{"compound": "Ba3Au", "space_group": "#63", "method": "PBEsol", "volume [Å³/atom]": 44.5}
{"compound": "Ca4Al6O13", "space_group": "I-43m", "system": "Cu substituting for Ca, 1 in 8", "method": "r²SCAN", "theoretical widest gap near the Fermi level [eV]": 3.035}
{"compound": "Y3C", "space_group": "#71", "system": "(010) face, 7.4 Å thick", "method": "PBEsol", "density of states within about 0.2 eV of the Fermi level [states/eV per atom]": 1.044}
{"compound": "Sr2SnO4", "space_group": "P42/ncm", "system": "Te substituting for Sn, 1 in 4", "method": "HSE06", "theoretical gap between filled and empty levels [eV]": 1.825}
{"compound": "Hf3Ti2Sb3", "space_group": "P63/mcm", "method": "OFR2", "density of states within about 0.4 eV of the Fermi level [states/eV per atom]": 0.827}
{"compound": "rock-salt SnSe", "space_group": "Fm-3m", "system": "Co substituting for Sn, 6.25% Co", "method": "AK13", "remark": "doubtful: the moment doesn't fit the electron count, so bands are partly filled on this k-mesh", "net spin moment of the cell [μB]": 2.477, "largest spin moment on one atom [μB]": 2.056}
{"compound": "AuGaSe2", "space_group": "#84", "system": "V_Se (q = 0), 32-atom cell, chemical potentials of the pure elements", "method": "PBEsol", "formation energy [eV]": 1.48}
{"compound": "Sr", "space_group": "Im-3m", "system": "(111) surface, 5.4 Å film", "method": "WC", "surface energy [J/m2]": 0.63}
{"compound": "antiperovskite Sr3NBi", "system": "Ge_N, 1-in-7 replacement", "method": "HSE06", "remark": "doubtful: it includes the strain energy of another functional's geometry", "substitution energy [eV]": 2.91}
{"compound": "Ta2Mo", "space_group": "P4/nmm", "system": "(001) surface, 9.8 Å film", "method": "PBEsol", "surface energy [J/m2]": 3.21}
{"compound": "NaCuMnSe2", "space_group": "#8", "system": "Ag_Cu, 1-in-6 replacement", "method": "r2SCAN+rVV10", "theoretical widest gap near the Fermi level [eV]": 1.003, "theoretical gap between filled and empty levels [eV]": 1.003}
{"compound": "TaPt2", "space_group": "#71", "system": "(010) face, 9.8 Å thick", "method": "r²SCAN", "surface energy [J/m2]": 3.08}